DFT results

LAK on r2SCAN geometries predicts that an O atom (bonded to 4 Ga; to 3 Ga without the defect; 3.50 Å from the defect) at an O vacancy holding one H (charge -1; as H on metal; the missing O was bonded to 3 Ga; nearest metals Ga at 1.6 Å, Ga at 1.7 Å, Ga at 2.2 Å, Zn at 3.3 Å and Ga at 3.5 Å) in gallium zinc oxide (amorphous, 2 Ga per 1 Zn) (remark: such values missed their lab check; a learned potential made the glass; metals trap two of the electrons) has a ¹⁷O C_Q of 3.02 MHz.
HSE06+D3(BJ)//r2SCAN+rVV10 gives a single Si adatom on monolayer MoSe2 (remark: not checked against measurements; functionals disagree on its spin) an adsorption energy referenced to the isolated gas-phase atom (negative if bound) of -1.522 eV.
rev-vdW-DF2 predicts that the band of the rock of GeH3 bonded to Ge (2 modes per cell) at the reacting site before the step GeH3* → GeH* + H2(g) (at two bonded surface atoms (Ge-GeH3 and Ge-H)) on Ge(110) covered with hydrogen except at the reacting site (lateral cell size 1.4 nm²) (remark: not checked against measurements) has an infrared intensity I⊥ (per cell, field perpendicular to the surface plane) of 1.8 km/mol.
r2SCAN on r2SCAN+rVV10 geometries predicts that a Cl atom (bonded to 2 Zr of the surface) of reacted SiH3Cl (split into SiH3 (on O) and Cl (on Zr)) on bare monoclinic ZrO2(-111) (coverage 0.75 per nm²) (remark: other products may be lower) has a Bader atomic charge q(Cl) in the electronic ground state of -0.72 e, a Bader atomic charge q(Cl) in the core-hole final state, hole charge counted of 0.02 e and a number of electrons gained by the adsorbate on core-hole formation from Bader analysis, which overestimates the charge transfer of 0.25.
HISS gives O_i near the a-HfO2/1L-MoS2 interface (0.2 Å into the monolayer MoS2 from interface 2, bonded to 1 Hf + 1 S at charge 0, bonded to 1 H + 2 Hf at charge -2, Fermi level at the VBM of monolayer MoS2, against O2 molecules) (remark: one site in one model; not checked against measurements) a formation energy, charge state 0 of -0.51 eV.
HSE06 on r2SCAN geometries gives ZnO (P63mc) with Re on 2.78% of the Zn sites (1.2×10²¹ cm⁻³) (periodic array of neutral dopants, at the undoped r2SCAN lattice, site symmetry 1, no spin-orbit coupling) (remark: not checked against measurements; another form is close in energy, and other methods may prefer it) a calculated average energy of the lowest majority-spin Re d gap state above the VB edge of 0.48 eV, a calculated bottom of the lowest majority-spin Re d level in the gap (above the valence band edge) of 0.46 eV, a calculated lowest majority-spin Re d defect level in the band gap, top relative to the VBM of 0.51 eV, a percentage occupation of the lowest majority-spin Re d-derived level in the band gap of 100 % and a share on Re of the lowest majority-spin Re d level in the gap of 66 %.
r2SCAN+rVV10 gives wurtzite-structure ZnO containing 16.7 at.% sodium and 16.7 at.% yttrium relative to total cations (unstressed, disorder represented by a single Zn32Na8Y8O48 quasirandom cell) an effective number of nearest neighbors of Zn of 3.9, an average bond length of Zn of 1.976 Å, an effective number of nearest neighbors of Na of 4.0, an average bond length of Na of 2.237 Å, an effective number of nearest neighbors of Y of 4.5 and an average bond length of Y of 2.188 Å.
ωB97X-D3(BJ) predicts that the transition state of the gas-phase protolysis SiHClF2 + HF → SiHF3 + HCl (singlet path) has a breaking silicon–chlorine bond distance of 2.33 Å, a Mayer bond order of the breaking Si–Cl bond of 0.74, a breaking hydrogen–fluorine bond distance of 1.05 Å, a Mayer bond order of the breaking H–F bond of 0.60, a Si···F separation in the nascent bond of 1.88 Å and a MBO of the forming Si–F bond of 0.59.
harmonic transition-state theory on optB88-vdW//rev-vdW-DF2 gives the reaction Ta(CH3O)(NH2)* → Ta(NH2)* + CH3O* on N-terminated ε-TaN(10-11) (remark: the same calculation in rev-vdW-DF2 missed its lab check on barriers) a decadic logarithm of the forward rate coefficient in s⁻¹ at 200 °C of 3.2, a decadic logarithm of the forward rate coefficient in s⁻¹ at 300 °C of 4.8, a decadic logarithm of the forward rate coefficient in s⁻¹ at 400 °C of 5.9 and a log₁₀(k_−1/s⁻¹), reverse step, per site with θ = 1 for each reacting adsorbate, T = 300 °C of 7.4.
rev-vdW-DF2 predicts that the reaction (CH3)2NNH2* → CH3N(CH2)NH2* + H* on Mo(110) precovered with 10.7 O per nm² (1.12 nm² cell) (remark: this method missed its lab check on clean surfaces' barriers; the layer has a lower arrangement that the search missed; the barrier may be too high, as the path starts above the reactants' lowest state; the layer rearranges into a higher form than its reference, and a lower one may exist) has a change in transition-state energy from the clean surface, with both energies relative to the gas of 0.91 eV.
r2SCAN+rVV10 predicts that one triplet O2 molecule in a-MgSiO3 (at rest in the lowest-energy site of one cell, centered 2.33 Å from the nearest atom of the pristine glass, shortest O–O contact 2.63 Å) (remark: a learned potential made the glass; the search can miss sites where the gas takes an electron or reacts) has a harmonic vibrational frequency of the guest's highest mode with the glass atoms frozen of 1620 cm-1, a 2nd highest harmonic eigenfrequency of the guest with the glass immobilised of 220 cm-1, a 3rd highest harmonic normal-mode frequency of the gas species with the glass network fixed of 220 cm-1, a rigid-host harmonic frequency ω of guest mode 4 (in descending order of frequency) of 180 cm-1, a rigid-host harmonic frequency ω of guest mode 5 (in descending order of frequency) of 110 cm-1 and a rigid-host harmonic frequency ω of guest mode 6 (in descending order of frequency) of 80 cm-1.
r2SCAN+rVV10 predicts that the etch step (*Si)2(*SiH)Si(NH2) + HCl(g) → (*Si)2(*SiH)SiCl + NH3(g) (HCl replacing NH2) on Si(100)-(2×1) saturated with coadsorbed NH2 and H (one of each per dimer, NH2 in a same-side arrangement along the row) (periodic slab with a lateral area of 1.18 nm²) has a ZPE(separated products) − ZPE(separated reactants) of 0.08 eV.